| Compound | System | Functional | Remark | Result |
|---|---|---|---|---|
| Ti_Co at the Si-terminated CoSi2(111)/Ta-terminated WC-type TaN(0001) coincidence interface | one solute atom per 0.86 nm², matched at 7:12 surface cells, rotated by 10.9°, TaN strained by -2.2% and -2.2% | DFT (r2SCAN) | not checked against measurements; an idealized interface, with no sites tried inside the TaN; the conductor would break within itself first | free-surface segregation energy from its most stable form, off the lattice sites beside an empty Co site, in bulk CoSi2 (negative if bound) (solute on the TaN fracture surface) 0.25 eV |
| Mg substituting for Co at the coincidence interface of Si-terminated CoSi2(111) with Ru(0001) | one solute atom per 0.86 nm², matched at 7:13 surface cells, rotated by 5.2°, Ru strained by 2% and 2% | DFT (r2SCAN) | not checked against measurements; an idealized interface, with no sites tried inside the Ru; the conductor would break within itself first | free-surface segregation energy from its most stable form, off the lattice sites beside an empty Co site, in bulk CoSi2 (negative if bound) (solute on the CoSi2 fracture surface) -2.85 eV |
| substitutional Ti on the Co site at the coincidence-site interface of Si-terminated CoSi2(111) and Si-terminated 3C-SiC(111) | one solute atom per 1.10 nm², matched at 9:13 surface cells, rotated by 13.9°, SiC strained by 1.5% and 1.5% | DFT (r2SCAN) | not checked against measurements; an idealized interface, with no sites tried inside the SiC; may depend strongly on the coverage | free-surface segregation energy from its most stable form, off the lattice sites beside an empty Co site, in bulk CoSi2 (negative if bound) (solute on the CoSi2 fracture surface) -0.66 eV |